Computed values

r2SCAN+rVV10 gives initially bare ZrN(100), after adsorbing 14.3 Cl per nm² (0.84 nm² cell) (remark: a rebuilt layer, which a real surface needn't reach; its electronic state is in doubt; the slab may be too thin; this coverage is unstable against its neighbours, or a lower structure was missed) a broken backbonds per supercell of 10.
r2SCAN+rVV10 predicts that I-covered 4H-SiC(11-20) (bare starting surface, 1.9 I nm⁻²) (simulation cell with a 1.07 nm² cross-section parallel to the surface) has a broken backbonds per supercell of 0.
r2SCAN+rVV10 predicts that fluorinated α-Al2O3(0001), with 15.3 bridging F per nm², after adsorbing 5.8 HF per nm² (1.37 nm² cell) (remark: a rebuilt layer, which a real surface needn't reach) has a broken backbonds per supercell of 11.